Simulation summary

When CaI2 (P-3m1, No. 164) (window: 50 400) is calculated with r2SCAN+rVV10, the strongest Raman line between 50 and 400 cm⁻¹ is 97 cm⁻¹, the scattering efficiency of the strongest Raman line between 50 and 400 cm⁻¹ is 357.7 10⁻⁹ per cm and steradian, the scattering efficiency of all the Raman lines between 50 and 400 cm⁻¹, longitudinal ones aside is 370.8 10⁻⁹ per cm and steradian, the share of the strongest Raman line between 50 and 400 cm⁻¹ in the area of all above 50 cm⁻¹, longitudinal ones aside is 96 % and the highest vibration at Γ, without the longitudinal shift is 208 cm⁻¹.
We ran DD-r2SCANH with spin-orbit coupling on TlF (Pmmn, No. 59) and found that its excess of the least direct gap over the band gap by DD-r2SCANH is 1.26 eV.
When ScSbSi2Te6 (R3) is calculated with DFT (r2SCAN), the hole mass in the heaviest direction is 1.14 mₑ, the holes' distance to the next band at their edge is 0.65 eV, the electrons' least distance to the next band, among the states near their edge is 0.32 eV, the holes' least distance to the next band, among the states near their edge is 0.39 eV and the complexity factor of the electrons in r2SCAN is 6.2.
We ran r2SCAN+rVV10 on LiSrGaN2 (P2_1/c, No. 14) and found that its density is 4.94 g/cm³, its energy above competing phases is 12 meV/atom and its cohesive energy is 4.03 eV/atom. In experiments on LiSrGaN2 (monoclinic), the density is 4.914 g/cm³ (173 K, calculated from X-ray cell).
We ran optB86b-vdW on Bi2TeBr (R-3m, No. 166) and found that its energy of formation is -0.34 eV per atom.
We ran DFT (r2SCAN) on Hg6(PF6)Te4F3 (P1, No. 1) and found that its calculated Kane energy of the transition across the least direct gap is 0.01 eV.
We ran DFT (r2SCAN) on NiCuSb2 (P-3m1, No. 164) and found that its energy of formation is -0.13 eV per atom.
When Cs2OsO4F2 (Cmc2_1, No. 36) is calculated with r2SCAN, of the electrons alone, at long wavelengths, the refractive index is 1.640 and the birefringence is 0.042.
When SrAuSn3 (P4/nmm, No. 129) is calculated with DFT (PBEsol), the volume is 27.5 Å³ per atom.
When Zn5Sb2Br4 (C2) is calculated with a fit to the RPA's screening (on r2SCAN's bands), the inverse range of the screening is 1.14 Å⁻¹.
When LiPO3 (Cc, No. 9) is calculated with DFT (r2SCAN), the energy of formation is -2.44 eV per atom. Experiment gives LiPO3 (monoclinic, P2/c) a formation enthalpy of -1254.8 kJ/mol (298 K).
When BaF6 (I41/amd) is calculated with r2SCAN+rVV10, the energy of formation is -1.76 eV per atom.